Computed values

## low-density amorphous InGaZnO$_4$ (4.75 g/cm³), O atom (bonded to 2 Ga and 1 Zn; 2.82 Å from the defect) (the higher in coupling of 2 such) at an O vacancy (charge 0; the missing O was bonded to 1 In, 1 Ga and 1 Zn; nearest metals Ga at 1.5 Å, In at 1.9 Å, Zn at 2.2 Å, Ga at 3.3 Å and Ga at 3.4 Å)
HSE06 on r²SCAN geometries results
remark: such values missed their lab check; a learned potential made the glass
¹⁷O NMR quadrupolar coupling parameter C_Q: 5.38 MHz